an adlayer of BH on Ir(111) (1.03 nm² cell) was studied in rev-vdW-DF2, where its Φ at 9.7 adsorbates per nm² equals 5.77 eV, its mean atoms-in-molecules (Bader) net charge per adsorbate at 9.7 per square nanometre equals 0.35 e, its Φ at 11.6 adsorbates per nm² equals 5.71 eV, its mean atoms-in-molecules (Bader) net charge per adsorbate at 11.6 per square nanometre equals 0.36 e, its Φ at 13.6 adsorbates per nm² equals 5.69 eV and its mean atoms-in-molecules (Bader) net charge per adsorbate at 13.6 per square nanometre equals 0.36 e.